gamma-BLiO$_2$ by DFT-r2SCAN → net magnetic moment 0.00 μB/atom
AcCuPb (space group P6$_3$/mmc) by DFT-PBEsol → net magnetic moment 0.00 μB/atom
C$_2$CaN$_2$S$_2$ (space group C2/m) by r²SCAN+rVV10 → net magnetic moment 0.00 μB/atom
LiCu2Zn3 (space group P-3m1) by DFT-r2SCAN → net magnetic moment 0.00 μB/atom
Li2CdZnP2 (space group R3m) by DFT-r2SCAN → net magnetic moment 0.00 μB/atom
Na2Be3Al2F14 (space group P21/m) by r²SCAN+rVV10 → net magnetic moment 0.00 μB/atom
Cu$_2$S (space group Cmcm) by DFT-HSE06 → net magnetic moment 0.00 μB/atom
KLaS$_2$ (space group R$\bar{3}$m) by r²SCAN+rVV10 → net magnetic moment 0.00 μB/atom
BiIS (space group Pmmn) by r²SCAN+D4 → net magnetic moment 0.00 μB/atom
BeRbSb (space group P6$_3$/mmc) by DFT-r2SCAN → net magnetic moment 0.00 μB/atom
MgMoO$_4$ (space group P2/c) by r²SCAN+rVV10 → net magnetic moment 0.00 μB/atom
O$_6$Sn$_2$SrZn (space group R3) by DFT-HSE06 → net magnetic moment 0.00 μB/atom
Cl$_5$NaSn$_2$ (space group I4/mcm) by r²SCAN+rVV10 → net magnetic moment 0.00 μB/atom
TiH (space group Fm-3m) by r²SCAN+rVV10 → net magnetic moment 0.00 μB/atom
Bi$_2$ClLuO$_4$ (space group P4/mmm) by r²SCAN+D4 → net magnetic moment 0.00 μB/atom
ordered Sn$_{0.5}$Si$_{0.5}$F$_3$ (space group P1) by DFT-PBEsol → net magnetic moment 0.00 μB/atom